First-principles data

We ran r²SCAN+rVV10 on N adatom on clean Rh(111) (coverage 1.01 per nm²) and found that its shortest N_ads–Rh_surf bond distance is 1.88 Å.